DFT results

| Crystal | Method | Remark | Result |
|---|---|---|---|
| reaction Zr(CH3O)(CH3)* → Zr(CH3O)* + CH3* on Al-terminated D0₂₃-ZrAl3(110) | RPBE//rev-vdW-DF2 | the saddle has no imaginary mode on a rigid slab | transition-state energy relative to the adsorbed reactant 0.65 eV |
| reaction Hf(CH3O)(MeCp)2* → Hf(CH3O)(MeCp)* + (MeCp)* on Si-terminated HfSi(210) (axes b < c < a) | harmonic transition-state theory on rev-vdW-DF2 | this method missed its lab check on barriers; DFT didn't follow the whole path | log10(kf/s⁻¹) at 200 °C 7.1; log10(kf/s⁻¹) at 300 °C 8.2; log10(kf/s⁻¹) at 400 °C 9.0; log10(k_rev/s⁻¹) at 300 °C, per site at unit coverages 3.5 |